Calculated properties

At the PBEsol ΔSCF on r²SCAN geometries level, a gold interstitial defect (Au$_{\mathrm{i}}$) in ZB GaAs (charge +1, atom: Au with 3 Ga at 2.54 to 2.56 Å and 3 As at 2.55 Å, part of the defect) (remark: such values missed their lab check, which had only other elements; one k-point can split like atoms by about 0.3 eV; the frozen core may make Au's shifts too large) shows an Au 4f XPS chemical shift vs. Au on the Ga site (q = -2) of 2.16 eV.